alpha-Ti(11-20) surface, slab thickness = 4.4 Å by PBE → density of states within about 0.2 eV of the Fermi energy 1.876 states/eV per atom
SnSi5 (P-3m1), P(Si) defect (site 3 of 5), 2.5% P-doped by PBEsol → unit-cell parameter a 3.949 Å, c lattice constant 19.57 Å, mean dopant-site bond length (CN = 4) 2.379 Å, relative change in volume per atom -0.257 %
PbCdSeTe (R3m), (11-20) surface, 8.5 Å film by PBEsol → EA 3.78 eV
rock-salt HfC (Fm-3m), Sc(Hf) defect, site fraction 1/16 by PBE → density of states within about 0.4 eV of the Fermi energy 0.151 states/eV per atom
MnCu2SiS4 (Pmn2_1) by r²SCAN (remark: doubtful) → direction-averaged hole mass mh (harmonic mean) 0.737 m_e
In2AlGaO6 (R3) by LDA → static dielectric constant κ 13.0
2H-SnS2, isolated sheet, 5 monolayers by PBE+D3 → EA 5.63 eV [observed: SnS2 (P-3m1): electron affinity = 4.16 eV (single crystal, 300 K, slight surface contamination, possible band bending, XPS and IPES)]
half-Heusler PdScSb(110) surface, slab thickness = 11.1 Å by HSE06 → calculated minimum direct band gap 0.310 eV
HfZrTiN3 (P3m1), Sc substituting for Zr, 1 in 4 by PBE → unit-cell parameter a 3.166 Å, c lattice constant 7.681 Å, mean dopant-site bond length (CN = 6) 2.262 Å, relative change in volume per atom -0.566 %
Bi2Te2Se (R-3m), isolated sheet, thickness 1 layer by SCAN → ionization potential (IP) 5.50 eV
InAlO3(11-20) surface (R3c), slab thickness = 5.2 Å by r²SCAN → average nearest-neighbor distance 1.907 Å, slab thickness between the outermost nuclei 4.322 Å, shortest interatomic contact 1.827 Å
CuO (P4_2/mmc) by PBEsol → unit-cell parameter a 2.893 Å, c lattice constant 5.100 Å, ρ 6.189 g/cm3, average nearest-neighbor distance 1.928 Å, shortest interatomic contact 1.928 Å [observed: CuO (monoclinic, C2/c): density = 6.4 g/cm³ (298 K)]
TiHfNO (R3m) by MACE-MPA-0 (machine-learned potential) → elastic tensor component C44 83.88 GPa, Poisson's ratio (Voigt–Reuss–Hill average) 0.332
ordered Sc0.75Al0.25N(010) surface (C2/m), slab thickness = 7.7 Å by PET-OMat-S (machine-learned potential) → surface energy γ 2.53 J m⁻²
ordered GeS0.25Te0.75 (Cm) by PBE+rVV10L → calculated largest spacing between adjacent energy levels near the Fermi level 0.270 eV, calculated HOMO-LUMO energy gap ΔEHL 0.270 eV
SnZn2O4 (Pbam) by HSE06@PBE → calculated energy band gap 3.01 eV
VNb3C2N2 (P-6m2) by PET-MAD-S 1.6 (machine-learned potential) → lowest zone-center optical phonon frequency (negative if imaginary) 120.0 cm-1
GeSb2Se4, sheet by r²SCAN+rVV10 (remark: doubtful) → ionization potential (IP) 4.95 eV
Sn3CSi8 (Cm) by PBEsol → bulk modulus 84 GPa
Zr8N8Cl6IBr, isolated sheet by PBE (remark: doubtful) → ionization potential (IP) 6.57 eV
Pt2Se2TeS (Pm) by PBE+D3(BJ) → average volume per atom 20.4 A^3/atom
Mg (Im-3m) by LDA → calculated energy band gap 0.00 eV [observed: Mg (hex, P63/mmc): band gap = 0 eV (a metal, no gap)]
ScTlCaN2 (R3m) by PBEsol → formation enthalpy -0.92 eV atom⁻¹
Li3Sb (Fm-3m), (110) surface, 18.5 Å film by TPSS (remark: doubtful: it includes the strain energy of another functional's geometry) → surface energy γ 0.58 J m⁻²